Formula & Space group & Case & Method & Remark & Result \\
\hline
trigonal ScGe2SbTe5 & P3m1, trigonal & neutral V_{Te} (next to 3 Sb), 36-atom supercell & r²SCAN+rVV10 & - & average outward displacement of the defect's nearest neighbors -0.128 Å; maximum displacement of a host atom from its unrelaxed position 0.133 Å \\
tetragonal IrGa3 intermetallic & P42/mnm, tetragonal & (100) slab, 16.2 Å slab & DFT (r2SCAN) & - & electronic density of states near the Fermi level (within about 0.2 eV) 0.298 states/eV per atom \\
monoclinic SnSi3O8 & C2, monoclinic & neutral V_{Si} (site 2 of 2), 24-atom supercell & DFT (PBEsol) & - & net magnetic moment of the simulation cell (spin only) 4 μB; max. atomic spin moment m_s 0.755 μB \\
tetragonal iron arsenide Fe2As & P4/nmm, tetragonal & (001) slab, 11.6 Å slab & DFT (PBE) & - & electronic density of states near the Fermi level (within about 0.2 eV) 0.798 states/eV per atom; spin polarisation in the vicinity of the Fermi level -43.38 %; max. atomic spin moment m_s 2.439 μB \\
monoclinic W2Se3Te & C2/m, monoclinic & - & LAK & - & theoretical energy band gap 1.0 eV \\
trigonal GaTlPAs & P3m1, trigonal & (11-20) slab, 8.2 Å slab & DFT (LDA) & - & EA 4.2 eV \\
monoclinic Al2In3PAs4 & Cm, monoclinic & Cd_{Al} (site 2 of 2), 1-in-6 replacement & DFT (PBEsol) & doubtful & substitution energy 1.1 eV \\
TiPdGe & P-62m & (10-10) surface, 18.9 Å film & DFT (r2SCAN) & - & work function Φ 4.4 eV \\